1. hexagonal SnY2N (space group P63/mmc): PET-MAD-S 1.6 (machine-learned potential) formation energy -1.3 eV per atom
2. tetragonal BiLa5Se4 (space group I4/m): r2SCAN meta-GGA formation energy -2.1 eV per atom
3. monoclinic ordered La4BiTe2Se0.5S0.5 (space group C2/m): HSE06 hybrid DFT formation energy -1.8 eV per atom
4. cubic Sr4SO3 (space group P-43m): MACE-MPA-0 (machine-learned potential) formation energy -2.4 eV per atom